DFT results

formula & system & method & remark & result \\
\hline
a-InGaZnO (In:Ga:Zn = 3:2:1) & O atom (bonded to 1 In and 2 Ga; 3.28 Å from the defect) at interstitial H (charge +1; as a hydroxyl; nearest metals Zn at 2.4 Å, Ga at 2.5 Å, In at 2.6 Å, In at 2.9 Å and Ga at 3.0 Å) & HSE06 on r2SCAN geometries & such values missed their lab check; a learned potential made the glass & quadrupole coupling C_Q of ¹⁷O 5.54 MHz \\
amorphous InGaZnO4 & O atom (bonded to 2 In, 1 Ga and 1 Zn at 1.96 to 2.40 Å), defect-free, quenched sample 6 & r2SCAN with semicore states & such values missed their lab check; a learned potential made the glass & quadrupole coupling C_Q of ¹⁷O 2.86 MHz \\
a-InGaZnO (In:Ga:Zn = 1:2:1) & O atom (bonded to 3 Ga at 1.85 to 1.90 Å) (the higher in coupling of 2 such), melt-quench model no. 4, without defects & r2SCAN with semicore states & such values missed their lab check; a learned potential made the glass & quadrupole coupling C_Q of ¹⁷O 6.22 MHz \\
a-InGaZnO (In:Ga:Zn = 4:1:1) & O atom (bonded to 3 In; 3.38 Å from the defect) at interstitial H (charge -1; as H on metal; nearest metals In at 1.9 Å, In at 2.1 Å, In at 2.9 Å, In at 3.0 Å and Zn at 3.4 Å) & r2SCAN & such values missed their lab check; a learned potential made the glass; usually not the lowest form at this charge & quadrupole coupling C_Q of ¹⁷O 3.34 MHz; field-gradient asymmetry η 0.67 \\
amorphous In-Ga-Zn oxide (In:Ga:Zn = 4:2:3) & O atom (bonded to 2 In and 1 Ga at 1.81 to 2.08 Å), defect-free, quenched sample 1 & r2SCAN with semicore states & such values missed their lab check; a learned potential made the glass & quadrupole coupling C_Q of ¹⁷O 5.09 MHz \\
a-InGaZnO (In:Ga:Zn = 3:1:2) & O atom (bonded to 2 In and 2 Zn; 3.29 Å from the defect) at interstitial H (charge -1; as a hydroxyl; nearest metals Zn at 2.4 Å, Zn at 2.4 Å, Zn at 2.6 Å, In at 2.6 Å and In at 2.7 Å) & r2SCAN & such values missed their lab check; a learned potential made the glass; it may ionize in a larger cell; metals trap two of the electrons, and in HSE06 such forms are almost never as stable as charge +1 & quadrupole coupling C_Q of ¹⁷O 3.24 MHz; field-gradient asymmetry η 0.57 \\
indium gallium oxide (amorphous, 1 In per 1 Ga) & O atom (bonded to 2 In and 1 Ga; 3.55 Å from the defect) at an O vacancy (charge +2; the missing O was bonded to 1 In and 2 Ga; nearest metals Ga at 1.9 Å, In at 2.5 Å, Ga at 2.7 Å, In at 3.4 Å and Ga at 3.5 Å) & HSE06 on r2SCAN geometries & such values missed their lab check; a learned potential made the glass; includes a lasting rearrangement of the glass & quadrupole coupling C_Q of ¹⁷O 5.55 MHz \\
a-InGaZnO (In:Ga:Zn = 2:1:2) & O atom (bonded to 1 In and 3 Zn; 3.77 Å from the defect) at interstitial H (charge +1; as a hydroxyl; nearest metals Zn at 2.4 Å, Zn at 2.5 Å, In at 2.8 Å, Ga at 3.0 Å and In at 3.1 Å) & LAK on r2SCAN geometries & such values missed their lab check; a learned potential made the glass & quadrupole coupling C_Q of ¹⁷O 1.94 MHz \\
indium zinc oxide (amorphous, 5 In per 1 Zn) & O atom (bonded to 3 In at 2.04 to 2.10 Å), melt-quench model no. 2, without defects & HSE06 on r2SCAN geometries & such values missed their lab check; a learned potential made the glass; the sign means little, as η is near 1 & quadrupole coupling C_Q of ¹⁷O 5.06 MHz \\
amorphous In-Zn oxide (In:Zn = 1:3) & O atom (bonded to 1 In and 3 Zn; 3.88 Å from the defect) at interstitial H (charge -1; as a hydroxyl; nearest metals Zn at 2.2 Å, In at 2.4 Å, Zn at 2.5 Å, In at 2.6 Å and Zn at 2.6 Å) & HSE06 on r2SCAN geometries & such values missed their lab check; a learned potential made the glass; it may ionize in a larger cell; metals trap two of the electrons, and in HSE06 such forms are almost never as stable as charge +1; includes a lasting rearrangement of the glass; the sign means little, as η is near 1 & quadrupole coupling C_Q of ¹⁷O 2.73 MHz \\